First-principles data

- zinc-blende GaP, H atom occupying a P lattice site: HSE06 nearest-neighbour H–Ga distance, charge state -2 1.62 Å, off-centre displacement of the H atom at charge -2 1.10 Å
- β-Ga<sub>2</sub>O<sub>3</sub> (C2/m, no. 12), H atom occupying an O lattice site, at the 4i position with 3 Ga nearest neighbours at 1.87 Å on average: HSE06 nearest-neighbour H–Ga distance, charge state +1 1.73 Å, off-centre displacement of the H atom at charge +1 0.30 Å